Calculated properties

low-density a-InGaZnO₄ (ρ = 5.24 g/cm³), O atom (bonded to 2 In and 1 Zn; 2.56 Å from the defect) at an O vacancy (charge 0; the missing O was bonded to 1 In, 1 Ga and 1 Zn; nearest metals Ga at 1.4 Å, Zn at 1.8 Å, In at 2.2 Å, Zn at 3.0 Å and In at 3.5 Å)
functional: HSE06 on r²SCAN geometries
remark: such values missed their lab check; a learned potential made the glass
electric quadrupole coupling constant C_Q of the O-17 nucleus: -5.74 MHz